DFT results

At the GGA-PBEsol level, Mn₇Pd₉ [I4/mmm] (-1.2% biaxial strain in the (110) plane) (remark: not the ground state) shows an εzz (z normal to the (110) plane) of 1.353 %.
At the r²SCAN level, RbGaHf2O6 [P4/mmm] (+3% biaxial strain in the (110) plane) shows an εzz (z normal to the (110) plane) of -1.615 %.
At the HSE level, tetragonal silver indium diselenide (-0.5% biaxial strain in the (110) plane) shows an εzz (z normal to the (110) plane) of 0.494 %.
At the r²SCAN level, D022 NbPd3 [I4/mmm] (+3% biaxial strain in the (110) plane) shows an εzz (z normal to the (110) plane) of -2.062 %.